DFT results

Task: estimate the PBEsol result for ZnSiN2 (space group R3m).
Answer: hole mass (harmonic mean over directions) 0.582 m_e

Task: estimate the PBEsol result for orthorhombic lead titanium tin oxide (Pb2TiSnO6) (space group No. 25) ((100) in-plane biaxial strain of -1%).
Answer: electron effective mass 0.60 electron masses

Task: estimate the PBE+D3(BJ) result for tetragonal magnesium chloride (space group No. 115) (remark: without LO-TO splitting).
Answer: highest zone-center phonon 365 cm⁻¹

Q: What does MS2 give for trigonal ordered WSe1.5Te0.5 (space group No. 156) (+2.4% [1-100] uniaxial strain)?
A: The theoretical smallest direct gap is 1.014 eV.